Simulation summary

## Ba2RhNi2 (R-3m)
DFT-HSE06 results
density of states within about 0.2 eV of the Fermi energy: 0.494 states/eV per atom